{"formula": "rutile-type TiO2 with 2 substitutional Al on the Ti sublattice and 1 vacancy on the O sublattice per 16-formula-unit cell", "case": "epitaxial (101) film at a biaxial strain of -1%, most stable of the arrangements tested, P1 structure", "xc": "DD-PBE0 on r2SCAN+rVV10 geometries", "remark": "not checked against measurements; the rutile cell can't hold a distortion that may lower it; for one orientation of the dopants", "calculated band gap [eV]": 3.31}